| Crystal | Space group | Method | Refr. index | Birefringence |
|---|---|---|---|---|
| titanyl hydroxide | No. 55 | r²SCAN, of the electrons alone, at long wavelengths | 2.256 | 0.857 |
| BiSeI | P21/m | r²SCAN, of the electrons alone | 2.946 | 0.760 |
| RhPSe | P213 | r²SCAN, of the electrons alone, at long wavelengths | 4.180 | 0.000 |
| Na2 Se4 Ta1 Tl1 | No. 42 | r²SCAN, of the electrons alone | 2.433 | 0.154 |
| LiAlMo2O8 | P-3m1 | r²SCAN, of the electrons alone, at long wavelengths | 1.837 | 0.098 |
| Nd2 O9 Ti3 | No. 12 | r²SCAN, of the electrons alone, at long wavelengths | 2.349 | 0.019 |
| LiBiSe2 | Fd-3m | r²SCAN, of the electrons alone, at long wavelengths | 3.236 | 0.000 |
| Ag1 S2 Sc1 | No. 5 | r²SCAN, of the electrons alone, at long wavelengths | 2.845 | 0.156 |
| löllingite-type ruthenium diarsenide | - | r²SCAN, of the electrons alone, at long wavelengths | 4.446 | 0.750 |
| SrY2Si3O10 | P4/mmm | r²SCAN, of the electrons alone, at long wavelengths | 1.909 | 0.040 |
| RbVTeO6 | C2 | r²SCAN, of the electrons alone, at long wavelengths | 2.122 | 0.135 |
| Na1 Sb1 Se2 | No. 15 | r²SCAN, of the electrons alone, at long wavelengths | 2.952 | 0.647 |
| Ag1 Cu1 S2 Tl2 | No. 49 | r²SCAN, of the electrons alone, at long wavelengths | 3.501 | 0.540 |
| Ba5 Na4 O28 W7 | No. 81 | r²SCAN, of the electrons alone, at long wavelengths | 1.751 | 0.013 |
| Na5 Np1 O6 | No. 12 | r²SCAN, of the electrons alone, at long wavelengths | 1.792 | 0.032 |
| Br1 Mo1 S1 | No. 216 | r²SCAN, of the electrons alone | 2.746 | 0.000 |